Simulation summary

compound; functional; remark; result
Sr₀.₅Ca₀.₅Hf₀.₅Sn₀.₅O₃/LaGa₀.₂₅Sc₀.₇₅O₃ heterojunction grown on LaGa₀.₂₅Sc₀.₇₅O₃(001); a dielectric-dependent hybrid + SOC; -; "barrier height for holes going from the first layer to the second layer -0.695 eV; theoretical band gap of the first layer 6.803 eV; theoretical band gap of the second layer 6.390 eV"
La₀.₅Y₀.₅GaO₃/PbTiO₃ heterojunction grown on SrTiO₃(001); a dielectric-dependent hybrid + SOC; -; "barrier height for holes going from the first layer to the second layer -1.359 eV; theoretical band gap of the first layer 5.928 eV; theoretical band gap of the second layer 2.410 eV"
NaTaO₃/SrHf₀.₂₅Ge₀.₇₅O₃ heterojunction grown on LSAT(001); a dielectric-dependent hybrid + SOC; -; "barrier height for holes going from the first layer to the second layer -0.280 eV; theoretical band gap of the first layer 4.486 eV; theoretical band gap of the second layer 4.730 eV"
β-Al₀.₇₅Ga₁.₂₅O₃/β-Ga₂O₃ heterojunction grown on β-Al₀.₅Ga₁.₅O₃(010); a dielectric-dependent hybrid + SOC; this method failed a lab check: barrier for holes; barrier height for holes going from the first layer to the second layer 0.033 eV
Sr₀.₅Ca₀.₅SnO₃/KTaO₃ heterojunction grown on SrTiO₃(001); a dielectric-dependent hybrid + SOC; -; "barrier height for holes going from the first layer to the second layer -0.386 eV; theoretical band gap of the first layer 4.999 eV; theoretical band gap of the second layer 3.854 eV"
β-Al₁.₂₅In₀.₂₅Ga₀.₅O₃/β-Al₀.₂₅Ga₁.₇₅O₃ heterojunction grown on β-Al₁.₂₅In₀.₂₅Ga₀.₅O₃(001); a dielectric-dependent hybrid + SOC; this method failed a lab check: barrier for holes; barrier height for holes going from the first layer to the second layer -0.182 eV
Sr0.5Pb0.5HfO3/SrHfO3 on SrHfO3(001); a dielectric-dependent hybrid + SOC; -; "barrier height for holes going from the first layer to the second layer 1.232 eV; theoretical band gap of the first layer 4.245 eV; theoretical band gap of the second layer 6.437 eV"
KTa₀.₇₅Nb₀.₂₅O₃/PbZr₀.₅Ti₀.₅O₃ heterojunction grown on NdScO₃(001); a dielectric-dependent hybrid + SOC; -; "barrier height for holes going from the first layer to the second layer -0.858 eV; theoretical band gap of the first layer 3.395 eV; theoretical band gap of the second layer 3.148 eV"